DFT results

formula & space group & case & theory & remark & result \\
\hline
Ge4SeSnTe4 (11-20) & R3m & slab thickness = 8.4 Å & LDA & - & CBM depth below vacuum 4.3 eV \\
ordered Sc0.5In0.5N & R-3m & C at the N position (next to 6 In), doped with 6.25% carbon & PBEsol & doubtful & total magnetization of the cell 0.001 Bohr magnetons; largest on-site spin moment 0.000 Bohr magnetons \\
BiSbSeTe2 & R3m & - & PET-OMAD-S+D3(BJ) (machine-learned potential) & - & GH 21.67 GPa; VRH Young's modulus 56.24 GPa; single-crystal elastic constant C11 74.96 GPa; single-crystal elastic constant C12 24.78 GPa; single-crystal elastic constant C13 38.30 GPa; single-crystal elastic constant C33 63.49 GPa \\
Au2CuPt3 (100) & C2/m & slab thickness = 12.9 Å & PBE & - & average nearest-neighbor distance 2.701 Å; slab thickness d between the centres of the outermost atoms 11.58 Å; shortest nearest-neighbor distance 2.654 Å \\